When O_i in a-In-Ga-Zn-O (In:Ga:Zn = 3:2:1) (mean over sites) is calculated with HSE06 (relaxed in HSE06) + transition-state theory with r2SCAN prefactors (remark: a learned potential made the glass; not checked against measurements; it may sooner change its charge at some sites; a lower hop is often missed), the log10 of the lowest-barrier hop's rate per second (charge -2, the spare oxide ion moves on, at 100 °C) is 2.2, the log10 of the lowest-barrier hop's rate per second (charge -2, the spare oxide ion moves on, at 250 °C) is 5.2 and the log10 of the lowest-barrier hop's rate per second (charge -2, the spare oxide ion moves on, at 400 °C) is 6.9.
We ran DD-PBE0 on HSE06 geometries on a vacant Hf site neighboring substitutional Ti on the Hf site in hafnon (hafnium silicate) (charge -1, spin 1/2, about C1 symmetry, nucleus: O with 1 Si at 1.58 Å and 1 Hf at 2.00 Å, 2.9 Å from the atom with the most spin) (remark: this charge is never the stable one) and found that its isotropic ¹⁷O hyperfine coupling a is -3.77 MHz, its axial ¹⁷O hyperfine coupling b (A∥ = a + 2b) is -3.84 MHz, its quadrupole coupling eQVzz/h of ¹⁷O is -3.96 MHz and its net spin on the atom (in its Voronoi cell) is 0.020 electrons.
When a vacant O site in rutile titanium dioxide (P4₂/mnm) (net spin 1 μB at charge +1 and 2 μB at charge 0) is calculated with DD-r2SCAN (remark: depends on the cell's size; from an extrapolated curve; such values missed their lab check), the relaxation energy (charge 0, from the geometry of charge +1) is 0.74 eV and the Huang Rhys factor (charge 0, from the geometry of charge +1) is 18.
When the reaction Sb(CH3)3(g) → Sb(CH3)2* + CH3* (dissociative adsorption) at the two atoms of one dimer (bare As and bare As) on clean GaAs(001)-β2(2×4) (the dimer is a top one, 2.55 nm² cell) is calculated with rev-vdW-DF2//r2SCAN+rVV10 (remark: not checked against measurements), the reaction energy (from the separated reactants to the product) is 0.71 eV and the reaction energy (from the separated reactants to the product, at the best site found) is -0.36 eV.
When substitutional Fe on the Ga site neighboring substitutional Al on the Ga site in monoclinic gallium oxide (charge +1, spin 2, on the Ga site with 6 O at a mean 2.00 Å and the Ga site with 6 O at a mean 2.00 Å, about C1 symmetry, nucleus: Fe with 6 O at 1.86 to 2.18 Å, part of the defect and with the most spin) is calculated with PBEsol on HSE06 geometries (remark: the ground state is unsure), the net spin on the atom (in its Voronoi cell) is 3.201 electrons.
When substitutional Ti on the Hf site neighboring substitutional F on the O site in monoclinic hafnium oxide (charge 0, spin 1/2, on the O site with 3 Hf at a mean 2.08 Å, about C1 symmetry, nucleus: F with 2 Hf at 2.12 to 2.24 Å and 1 Ti at 2.21 Å, part of the defect, 2.21 Å from the atom with the most spin) is calculated with HSE06, the net spin on the atom (in its Voronoi cell) is 0.018 electrons and the net p spin on the atom (in its PAW sphere) is 0.003 electrons.
We ran HSE06-D3//r2SCAN+rVV10 on SiMe4 adsorbed on amorphous Al2O3 with 7.2 F per nm² (coverage 0.90 per nm², intact) (remark: not checked against measurements; one small patch, and a learned potential made the glass; the surface is metastable, as it has a lower form) and found that its adsorption energy (negative if bound) is -0.70 eV.
We ran HSE06 on Al on Si's site next to Al on Si's site in 4H-SiC (P63mc) (4H polytype, charge 0, spin 1, on the quasi-cubic site of Si and the quasi-cubic site of Si, about Cs symmetry, nucleus: C with 3 Si at 1.86 Å and 1 Al at 1.97 Å, 3.26 Å from the atom with the most spin, mean of 2 alike) (remark: the ground state is unsure; probably depends on the cell's size) and found that its principal ¹³C hyperfine value (smallest in size) is 0.57 MHz, its principal ¹³C hyperfine value (middle in size) is -2.04 MHz, its principal ¹³C hyperfine value (largest in size) is 8.88 MHz and its core-polarization part of the isotropic ¹³C hyperfine coupling is -5.05 MHz.
When the perovskite modification of KTaO₃ ((110) film at -2% biaxial strain, space group Cmmm, pseudocubic axes a ≤ b) is calculated with r2SCAN+rVV10 (remark: not checked against measurements), the lattice constant a is 3.970 Å, the lattice constant b is 3.970 Å, the lattice constant c is 3.902 Å, the volume per formula unit is 61.46 Å³, the mean bond angle at the anions that join octahedra is 180.0 degrees and the largest deviation of a cell angle from 90° is 1.9 degrees.
When monoclinic (P21/c) Hf₀.₅Zr₀.₅O₂ where Sc occupies 6.25% of the cation sites and Cl occupies 3.12% of the anion sites (stress-free, one quasi-random Hf15Zr15Sc2O62Cl2 cell) is calculated with r2SCAN+rVV10, the density is 7.748 g/cm³ and the effective polar phonon frequency is 337 cm-1.
When intact adsorbed C2H4 on adsorbate-free Ge(100) with buckled Ge-Ge dimers in a p(2×2) arrangement (coverage 0.78 per nm²) is calculated with r2SCAN on r2SCAN+rVV10 geometries, the shift of the vacuum level by the adsorbate (relative to the adsorbate-free surface) is -0.28 eV.
When the reaction Mo((CH3)3CN)2(N(CH3)2)2* → Mo((CH3)3CN)(N(CH3)2)2* + (CH3)3CN* on Mo(321) precovered with 5.4 CH3 per nm² (1.67 nm² cell) is calculated with RPBE//rev-vdW-DF2 (remark: the barrier may be far too high, as the path may not begin at the reactant's lowest pose; the layer rearranges into a higher form than its reference, and a lower one may exist; the search may have missed a lower arrangement of the layer; no saddle was found on the path; the clean surface's value is doubtful), the energy of the proposed path's top less that on the clean surface, both relative to the gas is 4.99 eV.